Simulation summary

| Compound | Symmetry | System | Method | Remark | Co–N bond-stretching stiffness for each of the 4 N atoms closest to Co [eV/Å²] |
|---|---|---|---|---|---|
| BN | F-43m | Co on B's site, neutral, 2 unpaired electrons | PBEsol | rough, as its electronic state depends on the k-points; the force constants are rough; sensitive to a small gap between the defect's levels | 20.9 |